Task: estimate the hybrid DFT (HSE06) result for Ga on Si's site next to Ti on Si's site in 4H-SiC (P63mc) (4H polytype, charge 0, spin 1/2, on the hexagonal site of Si and the quasi-cubic site of Si, about Cs symmetry, nucleus: Si with 4 C at 1.85 to 1.90 Å, 1.85 Å from the atom with the most spin, mean of 2 alike) (remark: probably depends on the cell's size; the isotropic part lacks core polarization).
Answer: A_iso(²⁹Si) 13.7 MHz and axial spin-dipolar term b of the ²⁹Si A-tensor (A∥ = a_iso + 2b) -0.20 MHz

Q: What does r2SCAN+rVV10 give for the band of the skeletal bend at CH bonded to two C and Ru (mixed with the bend of CH bonded to two C and Ru; the 2nd highest in wavenumber of 3 such; one mode per cell) at the reacting site after the step Ru(EtCp)2 → C14H17Ru* + H* (Ru(EtCp)2 dissociates at a C-H bond of an ethyl's CH3) on iridium(111) carrying a quarter monolayer of oxygen in fcc hollows, (2×2) (simulation cell of 1.0 nm²) (remark: such values missed their lab check in r2SCAN+rVV10; the product may have lower forms)?
A: The harmonic vibrational frequency is 849 cm^-1.

Q: What does RPBE//r2SCAN+rVV10 give for the etch step *Ga + *OH + HCl(g) → *Ga-Cl + H2O(g) (HCl turning OH into H2O) on GaAs(110), with one OH on each top Ga and one H on each top As (1.35 nm² cell) (remark: not checked against measurements; the surface is metastable, as it has a lower form)?
A: The reaction energy from the separated reactants to the separated products is -0.67 eV, the energy of reaction from the isolated reactants to the adsorbed products, without desorption is -0.83 eV and the E_des(product) is 0.15 eV.

Task: estimate the r2SCAN+rVV10 result for SiMe2(NMe2)2 adsorbed on fluorinated anatase TiO2(101), with 5.2 terminal F and 5.2 bridging F per nm² (not dissociated, surface concentration 0.86E14 cm-2) (remark: the gap nearly closes, so it's sensitive to the cell and method).
Answer: distortion energy of the surface on adsorption 0.32 eV, adsorbate strain energy (distortion/interaction analysis) 0.17 eV, E_int between the deformed adsorbate and surface -1.53 eV and nonlocal dispersion contribution to the adsorption energy -0.45 eV

Task: estimate the DFT (r2SCAN) result for Sn impurity in hexagonal B2 Hf1 (P6/mmm, hexagonal) (element-rich limits at μ_i = μ_i(pure element) or where a vacancy formation energy reaches zero, other compounds neglected) (remark: not checked against measurements; may not be converged with the cell's size; this route is in doubt).
Answer: equilibrium activation energy for diffusion by the interstitial mechanism, relative to its most stable site (Hf-rich limit) 10.66 eV and equilibrium activation energy for diffusion by the interstitial mechanism, relative to its most stable site (B-rich limit) 13.11 eV

Task: estimate the DFT (r2SCAN) result for an O atom (bonded to 2 In and 1 Ga; to 3 In and 1 Ga without the defect; 3.95 Å from the defect) at interstitial H (charge -1; as a hydroxyl; nearest metals In at 2.5 Å, In at 2.6 Å, In at 2.8 Å, In at 3.0 Å and In at 3.3 Å) in amorphous In-Ga oxide (In:Ga = 3:1) (remark: such values missed their lab check; a learned potential made the glass; it may ionize in a larger cell; metals trap two of the electrons, and in HSE06 such forms are almost never as stable as charge +1).
Answer: ¹⁷O quadrupolar coupling constant C_Q 4.32 MHz and quadrupolar asymmetry parameter η_Q 0.67

Q: What does ωB97M-V/C-PCM//B3LYP-D4 give for Si-Ge bond breaking by H2O in the water-solvated Si(OH)₃-Ge(GeH₃)₃ cluster model of SiGe (associative route in pure H₂O, 3 explicit waters in addition to the reactants) (remark: this method missed its lab check; the change with temperature is unreliable; ωB97M-V's barriers for Ge and SiGe are far above those from measured etch rates)?
A: The lg(k/s⁻¹) per bond from Eyring theory in pure H2O at 80 °C is 1.3 and the lg(k/s⁻¹) per bond from Eyring theory in pure H2O at 160 °C is 1.8.

Q: What does TASK give for interstitial H near the interface of HfO2 on Ga-terminated GaAs(001) (0.7 Å into the amorphous HfO2 from interface 2, the lower cation-terminated (001) face of GaAs against HfO2, bonded to 1 O at charge +1, bonded to 1 O at charge -1) (remark: one site in one model; shallow levels aren't counted; the H stays a proton, with its electrons on the stack's own atoms)?
A: The thermodynamically stable charge state for E_F at the GaAs valence band maximum is 1 e and the stable charge state for the Fermi level at the GaAs conduction band minimum is -1 e.

Task: estimate the rev-vdW-DF2 result for an ordered monolayer of the phosphonic acid C6H7O3P (R-PO(OH)2 → RPO3* + H2, R = phenyl) on bare RuAl(110) (3.99 molecules per nm², 2 per cell) (remark: this kind of calculation missed its lab check; r2SCAN+rVV10's magnetism here may be an artefact; such changes were mostly too negative).
Answer: work function difference (coated minus uncoated) -1.40 eV

Task: estimate the HSE06 on r2SCAN geometries result for a Zn atom (bonded to 4 O; 3.39 Å from the defect) at interstitial H (charge -1; as H on metal; nearest metals Ga at 1.5 Å, Ga at 2.7 Å, Ga at 2.8 Å, Ga at 3.2 Å and Zn at 3.3 Å) in amorphous InGaZnO₄ with a low mass density of 5.53 g cm⁻³ (remark: such values missed their lab check; a learned potential made the glass; usually not the lowest form at this charge; includes a lasting rearrangement of the glass).
Answer: C_Q(⁶⁷Zn) -24.9 MHz

Task: estimate the r2SCAN on r2SCAN+rVV10 geometries result for one CO2 molecule in a-GeSe₂ (at the migration bottleneck of one glass model, centred 2.62 Å from the nearest atom before gas insertion, tightest contact 2.85 Å from guest O to host Se) (remark: not checked against measurements; a learned potential made the glass; the top is approximate, as no saddle converged).
Answer: gas permeation barrier, taken as the maximum insertion energy along the easiest path through the glass with respect to the free gas 0.48 eV and diffusion activation energy E_D (maximum along the most favourable pathway through the glass, measured from the most stable site) 0.57 eV

Q: What does DD-PBE0 on HSE06 geometries give for Al-site C adjacent to Al-site Hf in α-Al₂O₃ (R3̄c, rhombohedral) (+1 charge state, S = 1/2, symmetry close to C3) (remark: this charge is never the stable one)?
A: The total spin-up minus spin-down population of the Al atoms is 0.04 electrons, the total spin-up minus spin-down population of the C atoms is 0.69 electrons, the total spin-up minus spin-down population of the Hf atoms is 0.00 electrons and the total spin-up minus spin-down population of the O atoms is 0.27 electrons.

Task: estimate the TASK on r2SCAN geometries result for cubic ZnS (F-43m) with I on 1.56% of the S sites (4.0×10²⁰ cm⁻³) (periodic array of neutral dopants, at the undoped r2SCAN lattice, no spin-orbit coupling) (remark: not checked against measurements).
Answer: dopant scattering strength for electrons 0.81 eV from the band edge at scattering vector 0.51 Å⁻¹, as rms matrix element times cell volume 92 eV Å³

Q: What does DFT (r2SCAN) give for vacancy-mediated migration of Sc in hexagonal N1 V1 (P6̄m2, hexagonal) (on the V sublattice, in a pair with one V vacancy) (remark: not checked against measurements; a structure wasn't relaxed in its final electronic state)?
A: The E_b(solute–vacancy), with E_b > 0 for attraction is 0.74 eV.

Q: What does DFT (r2SCAN) give for an O atom (bonded to 3 Zn at 1.85 to 1.89 Å) in amorphous gallium zinc oxide with an atomic Ga:Zn ratio of 1:2 (defect-free, melt-quenched sample 7) (remark: such values missed their lab check; a learned potential made the glass)?
A: The ¹⁷O quadrupolar coupling constant C_Q is 3.88 MHz and the quadrupolar asymmetry parameter η_Q is 0.29.

Q: What does ωB97M-V/C-PCM//B3LYP-D4 give for the oxidation of the Si-Si bond in the silicon cluster model SiH(SiH₃)F-SiH₃ by aqueous H₂O₂/HCl (3 additional explicit water molecules, 1 M preassociated etchant, stepwise oxidation) (remark: this method missed its lab check)?
A: The Gibbs free energy barrier at 25 °C (largest rise from the reactants or any preceding minimum) is 108.7 kJ/mol and the common logarithm of the transition-state theory (TST) rate per bond per second with 1 molar pre-associated etchant at 25 °C is -6.2.

Q: What does DFT (r2SCAN) give for a B interstitial defect in tetragonal Mo1 Si2 (I4/mmm, tetragonal) (energetically preferred site, surrounded by 4 Si and 4 Mo, B chemical potential from rhombohedral α-B) (remark: not checked against measurements)?
A: The solution energy E_sol excluding zero-point energy is 2.08 eV.

Q: What does LC-ωPBE-D3(BJ)/SMD//B3LYP-D4 give for the aqueous-phase reaction of NH₃ with Si(SiH₃)₂(OH)-SiH₃ (Si cluster model) that breaks the Si-Si bond (3 added explicit waters, c(etchant) = 1 mol/L, along the associative path) (remark: this method missed its lab check; the change with temperature is unreliable; rough, as its top isn't a saddle)?
A: The log10 of the pseudo-first-order Eyring rate constant per bond in s⁻¹ at 80 °C and 1 mol/L etchant is -8.0.

Task: estimate the DD-PBE0 on HSE06 geometries result for Al-site Fe in wurtzite AlN (P6₃mc, hexagonal) (charge +1, spin 2, about C3v symmetry, nucleus: Fe with 4 N at 1.89 to 1.91 Å, part of the defect and with the most spin) (remark: transition-metal guests' couplings missed their lab check; the orbital term is left out, and may be large).
Answer: isotropic hyperfine constant a of iron-57 -13.1 MHz and ⁵⁷Fe dipolar hyperfine parameter A_dip (A∥ = A_iso + 2A_dip) -2.94 MHz

Task: estimate the PBEsol on r2SCAN geometries result for W impurity in hexagonal Mo1 P1 (P6̄m2, hexagonal) (element-rich limits at μ_i = μ_i(pure element) or where a vacancy formation energy reaches zero, other compounds neglected) (remark: the same calculation in r2SCAN missed its lab check; this route is in doubt).
Answer: equilibrium E_a for Mo-vacancy-assisted diffusion from the ground-state site, Mo-rich 6.79 eV and equilibrium activation energy Q for diffusion via Mo vacancies in the P-rich limit, measured from its lowest-energy site 5.27 eV

Q: What does DFT (r2SCAN) give for a Zn atom (bonded to 4 O and 1 H; to 4 O without the defect; 1.81 Å from the defect) at two interstitial H from a split H2 (charge 0; as one H on metal and a hydroxyl; the metals nearest to either H are Zn at 1.7 Å, Zn at 1.8 Å, Zn at 2.2 Å, In at 2.6 Å and In at 2.8 Å) in amorphous In-Ga-Zn oxide (In:Ga:Zn = 2:1:3) (remark: such values missed their lab check; a learned potential made the glass)?
A: The C_Q(⁶⁷Zn) is 4.9 MHz and the quadrupolar asymmetry parameter η_Q is 0.68.

Task: estimate the ωB97M-V/SMD//B3LYP-D4 result for the 2nd intermediate of Ge-O scission in GeO wet etching (etchant HF, water solvent, cluster model Ge(OH)-OGeOH) (3 further explicit waters, etchant at 1 mol/L, associative path; at this point: adduct).
Answer: Wiberg bond index of the Ge–O bond to the leaving group 0.71, IAO atomic charge at the Ge centre 0.86 e, net atomic charge of the leaving O from IAO population analysis -0.93 e and WBI of the newly formed Ge–F bond 0.50

Task: estimate the r2SCAN ΔSCF on r2SCAN+rVV10 geometries result for a C atom (bonded to H and 2 C; one of 4 alike) of intact adsorbed MgCp2 on amorphous SiO₂ bearing 4.1 OH groups per square nanometer (adsorbate coverage of 0.69 per nm²) (remark: not checked against measurements; one small patch, and a learned potential made the glass; the surface is metastable, as it has a lower form; partly dissociated, with a bond stretched by over 18%).
Answer: C 1s XPS chemical shift vs. C bonded to H, 2 C and Mg in gaseous Cp2Mg -0.93 eV and initial-state C 1s CLS vs. C bonded to H, 2 C and Mg in gas-phase MgCp2 -0.27 eV

Q: What does harmonic transition-state theory on r2SCAN+rVV10//rev-vdW-DF2 give for the reaction AlH2(N(CH3)2)* → AlH2* + N(CH3)2* on Al/Cu-terminated η2-CuAl(001) (axes b < c < a) (remark: the same calculation in rev-vdW-DF2 missed its lab check on barriers)?
A: The log10 of the rate constant of the forward reaction in s⁻¹ at 200 °C is 0.0, the log10 of the rate constant of the forward reaction in s⁻¹ at 300 °C is 2.3, the log10 of the rate constant of the forward reaction in s⁻¹ at 400 °C is 3.9, the log₁₀(k_−1/s⁻¹), reverse step, per site with θ = 1 for each reacting adsorbate, T = 300 °C is 7.3 and the reactive sticking coefficient at 300 °C (log10) is 0.0.